HSE06 run on ZrO2:(Mg,Mo) in the polar Pca2₁ phase, on 3.12% and 3.12% of cation sites respectively, zero external stress, random alloy modelled by one Zr30MgMoO64 SQS (remark: not checked against measurements) finished: calculated band-gap energy (counting any defect levels) = 3.41 eV
HSE06 on r2SCAN+rVV10 geometries run on wurtzite Al0.75Sc0.25N with substitutional Mg (2.08% of cations) and substitutional O (2.08% of anions), no applied stress, one quasirandom Al35Sc12MgN47O supercell, single-domain homogeneous reversal by way of the h-BN-type structure finished: calculated band-gap energy (at the transition state) = 3.14 eV
HSE06 on r2SCAN+rVV10 geometries run on polar orthorhombic (Pca21) ZrO2 with Sn on 25% of the cation sites, stress-free, one quasi-random Zr24Sn8O64 cell (remark: not checked against measurements) finished: calculated band-gap energy (counting any defect levels) = 5.01 eV
LDA run on Zn and V co-doped wurtzite AlN (25% and 12.5% of cation sites, respectively), zero external stress, random alloy modelled by one Al30Zn12V6N48 SQS (remark: the same calculation in HSE06 missed its lab check) finished: calculated band-gap energy (counting any defect levels) = 0.10 eV
r2SCAN+rVV10 run on wurtzite AlN with Ca on 8.33% of the cation sites and Si on 8.33% of the cation sites, (0001) film at -2% biaxial strain, one quasi-random Al40Ca4Si4N48 cell (remark: the same calculation in HSE06 missed its lab check) finished: calculated band-gap energy (counting any defect levels) = 3.74 eV
HSE06 on r2SCAN+rVV10 geometries run on m-phase HfO2 (P21/c) containing lanthanum at 6.25% and tantalum at 6.25% of all cations, polar-phase (001) in-plane lattice, ε∥ = -2%, this phase in its lowest-energy epitaxial orientation, single quasirandom Hf28La2Ta2O64 supercell (remark: not checked against measurements) finished: calculated band-gap energy (counting any defect levels) = 5.21 eV
HSE06 on r2SCAN+rVV10 geometries run on polar orthorhombic HfO2 (space group 29) with cation-site Sr at 3.12% and compensating O vacancies on 1.56% of the O sublattice, (001)-oriented film at -3% epitaxial strain, biaxial, one Hf31SrO63 special quasirandom structure, uniform switching in which polar layers become spacers and vice versa finished: calculated band-gap energy (at the transition state) = 5.55 eV
HSE06 run on tetragonal (P42/nmc) Hf0.5Zr0.5O2 co-doped with Gd on 3.12% and Sc on 3.12% of the cation sites, with compensating vacancies on 1.56% of the O sites, zero external stress, random alloy modelled by one Hf15Zr15GdScO63 SQS (remark: not checked against measurements; the tetragonal cell is distorted, and is tetragonal only on average; 4f levels left out) finished: calculated band-gap energy (counting any defect levels) = 5.71 eV
HSE06 run on t-Hf0.5Zr0.5O2 (space group P42/nmc) with 12.5% W on the cation sublattice and 6.25% compensating cation vacancies per cation site, zero external stress, random alloy modelled by one Zr14Hf12W4O64 SQS (remark: not checked against measurements; the tetragonal cell is distorted, and is tetragonal only on average) finished: calculated band-gap energy (counting any defect levels) = 4.26 eV
HSE06 on r2SCAN+rVV10 geometries run on m-phase HfO2 (P21/c) containing aluminum at 6.25% and niobium at 6.25% of all cations, polar-phase (001) in-plane lattice, ε∥ = 0%, this phase in its lowest-energy epitaxial orientation, single quasirandom Hf28Al2Nb2O64 supercell (remark: not checked against measurements) finished: calculated band-gap energy (counting any defect levels) = 4.68 eV
r2SCAN run on wurtzite GaN with Sc on 16.7% of the cation sites, (0001) film at 0% biaxial strain, one quasi-random Ga40Sc8N48 cell (remark: the same calculation in HSE06 missed its lab check) finished: calculated band-gap energy (counting any defect levels) = 2.71 eV
LDA run on polar orthorhombic HfO2 (space group 29) with cation-site Ca at 3.12% and compensating O vacancies on 1.56% of the O sublattice, (111) film, equibiaxial strain 0%, one SQS realization, cell contents Hf31CaO63 (remark: not checked against measurements) finished: calculated band-gap energy (counting any defect levels) = 3.59 eV